optB86b-vdW predicts that substitutional Cu on the Ni site (site 2 of 2) in FeCoNiB3 (Cm) (1 out of 6) (remark: doubtful: it includes the strain energy of another functional's geometry) has a substitution energy E_sub of 1.26 eV.

DFT (LDA) gives substitutional Ge on the Sn site in Pd5SnP (P4/mmm) (1 out of 4) (remark: doubtful: it includes the strain energy of another functional's geometry) a substitution energy E_sub of 0.66 eV.

DFT-HSE06 predicts that substitutional Ir on the Bi site (site 2 of 2) in rhombohedral BaBiO3 (R-3) (1 out of 8) (remark: doubtful: the cell isn't fully relaxed) has a substitution energy E_sub of 0.92 eV.

PET-OMat-S (machine-learned potential) predicts that substitutional S on the Se site in a sheet of TiSe2 (1 out of 24) has a substitution energy E_sub of -0.29 eV.

DFT-PBEsol predicts that substitutional Fe on the Ti site in Ti2InN MAX phase (1 out of 16) has a substitution energy E_sub of 2.59 eV.

DFT-r2SCAN predicts that Pd substituting for Pt in Ta4Pt (I4/m) (1 in 5) has a substitution energy E_sub of 1.01 eV.

DFT-HSE06 predicts that S substituting for Te (next to 1 Cd, 2 Hg and 1 Mg) in MgCd2HgTe4 (Pm) (1 in 16) (remark: doubtful: it includes the strain energy of another functional's geometry) has a substitution energy E_sub of -0.06 eV.

r2SCAN-L predicts that substitutional Zn on the Si site in low cristobalite (SiO2) (1 out of 8) (remark: doubtful: it includes the strain energy of another functional's geometry) has a substitution energy E_sub of 8.81 eV.

DFT-HSE06 gives substitutional Li on the Mg site in Mg4LaZn8 (C2/m) (1 out of 8) a substitution energy E_sub of -0.09 eV.

DFT-PBEsol predicts that Al substituting for Sn in SnWO5 (C2) (1 in 4) has a substitution energy E_sub of -1.56 eV.

PET-OMat-S (machine-learned potential) gives substitutional Nb on the Hf site in Cs2Ag2HfSe4 (C222) (1 out of 4) a substitution energy E_sub of 1.84 eV.

MACE-MPA-0 (machine-learned potential) gives substitutional Bi on the Te site (4-fold site) in Sc2Te3 (P-1) (1 out of 18) a substitution energy E_sub of 1.81 eV.

BEEF-vdW predicts that Hf substituting for Zr in Cs2Cu2ZrTe4 (C222) (1 in 4) (remark: doubtful: it includes the strain energy of another functional's geometry) has a substitution energy E_sub of 0.23 eV.

DFT-PBEsol gives P substituting for Si (site 11 of 11) in Ge5Si11 (Cm) (1 in 22) a substitution energy E_sub of 0.23 eV.

DFT-r2SCAN gives substitutional Ba on the Rb site (site 2 of 2) in Rb2Po3 (Cc) (1 out of 12) a substitution energy E_sub of -1.63 eV.

DFT-r2SCAN predicts that substitutional In on the Si site in naquite (FeSi) (1 out of 16) (remark: doubtful: it includes the strain energy of another functional's geometry) has a substitution energy E_sub of 2.91 eV.